- the gas-phase dissociative electron attachment e⁻ + MoO2Et → Mo(O)Et + O⁻: B2GP-PLYP-D3(BJ)//ωB97X-D3(BJ) (remark: not checked against measurements) thermochemical threshold at 0 K 5.66 eV
- the gas-phase dissociative electron attachment e⁻ + GeF4(PH3) → GeF4⁻ + PH3: ωB97M-V//ωB97X-D3(BJ) (remark: not checked against measurements) thermochemical threshold at 0 K -1.43 eV
- gas-phase dissociative ionization e⁻ + AlMe2(SiMe3) → AlMe2⁺ + SiMe3 + 2 e⁻: PBE0-D3(BJ)//ωB97X-D3(BJ) (remark: not checked against measurements) thermochemical threshold at 0 K 9.02 eV
- dissociative ionization of gas-phase H3PO3 by electron impact to give PO(OH)2⁺ + H + 2e⁻, parent molecule: phosphonic acid: r²SCAN-D4//ωB97X-D3(BJ) (remark: not checked against measurements) thermochemical threshold at 0 K 11.87 eV
- gas-phase dissociative ionization e⁻ + Ga(MeCp) → Ga⁺ + MeCp + 2 e⁻: B2GP-PLYP-D3(BJ)//ωB97X-D3(BJ) (remark: not checked against measurements) thermochemical threshold at 0 K 9.58 eV
- gas-phase dissociative electron attachment e⁻ + Zr(NMe2)(OH)2 → Zr(NMe2)(OH)⁻ + OH: PBE0-D3(BJ)//ωB97X-D3(BJ) (remark: not checked against measurements) thermochemical threshold at 0 K 5.17 eV
- ion-pair production in the gas phase (e + AlOI → AlI⁺ + O⁻ + e): ωB97M-V//ωB97X-D3(BJ) (remark: not checked against measurements) thermochemical threshold at 0 K 11.58 eV
- the gas-phase dissociative ionization e⁻ + AlMe(SiMe3) → AlMe + SiMe3⁺ + 2 e⁻: CCSD(T)//ωB97X-D3(BJ) (remark: not checked against measurements) thermochemical threshold at 0 K 7.64 eV
- gas-phase dissociative ionization e⁻ + W(NtBu)2(NMe2)2 → W(NtBu)2(NMe2) + NMe2⁺ + 2 e⁻: PBE0-D3(BJ)//ωB97X-D3(BJ) (remark: not checked against measurements; a ground state's spin is unsure; the ion is taken intact, though it has a lower isomer) thermochemical threshold at 0 K 12.30 eV
- gas-phase dissociative electron attachment e⁻ + Fe(CO)4(CNMe) → Fe(CO)4⁻ + CNMe, CNMe: methyl isocyanide: ωB97M-V//ωB97X-D3(BJ) (remark: not checked against measurements; the double hybrid and the other functionals disagree) thermochemical threshold at 0 K -0.35 eV
- dissociative electron attachment to gas-phase HfOI2 yielding O⁻ and HfI2: CCSD(T)//ωB97X-D3(BJ) (remark: not checked against measurements) thermochemical threshold at 0 K 6.09 eV
- gas-phase dissociative ionization e⁻ + WO2Me → W(O)Me + O⁺ + 2 e⁻: B2GP-PLYP-D3(BJ)//ωB97X-D3(BJ) (remark: not checked against measurements) thermochemical threshold at 0 K 21.30 eV